First-principles data

HSE06 gives Co_i in 3C-silicon carbide (remark: a lower state may be missing; this method missed its lab check on levels) a full width at half maximum of the emission band at 300 K for hole capture at charge 0 of 0.46 eV.
DD-RSH-CAM predicts that B_i in rhombohedral lithium niobate (R3c) (remark: a lower state may be missing; a less sure level; this method missed its lab check on levels) has a full width at half maximum of the emission band at 300 K for hole capture at charge +2 of 0.70 eV.
DD-RSH-CAM gives Co_B in c-boron nitride (remark: this method missed its lab check on levels) a PL band width W(300 K) for electron capture by the 0 state of 0.59 eV.
DD-RSH-CAM gives B on Ca's site in CaF2 (Fm-3m) (remark: this method missed its lab check on levels) a full width at half maximum of the emission band at 300 K for hole capture at charge -2 of 1.01 eV.
DD-RSH-CAM predicts that Hf_Si in α-silicon nitride (Wyckoff 6c, CN = 4 (N), d_avg = 1.74 Å) has a full width at half maximum of the emission band at 300 K for hole capture at charge -1 of 0.73 eV.
HSE06 gives N on O's site in HfO2 (Pca21) (on the 4a site with 3 Hf + 1 O neighbours at a mean 2.21 Å) (remark: not checked against measurements) a PL band width W(300 K) for electron capture by the 0 state of 0.68 eV.
HSE06 gives Na_Al in Al7 In1 N8 (Cm) (ordered compound, not a random alloy, Wyckoff site 2a, 4 × N at d_avg = 1.91 Å) a PL band width W(300 K) for electron capture by the -1 state of 0.56 eV.
DD-RSH-CAM gives Cr_Al in zinc-blende aluminum arsenide (F-43m) (remark: this method missed its lab check on levels) a PL band width W(300 K) for electron capture by the 0 state of 0.26 eV.
DD-RSH-CAM gives Ti_Dy in dysprosium oxide (Ia-3) (at the 8a Wyckoff position with 6 O nearest neighbours, average distance 2.28 Å) (remark: this method missed its lab check on levels) a full width at half maximum of the emission band at 300 K for hole capture at charge 0 of 0.74 eV.
HSE06 gives Ca_C in carbon (Fd-3m) a PL band width W(300 K) for electron capture by the 0 state of 0.42 eV.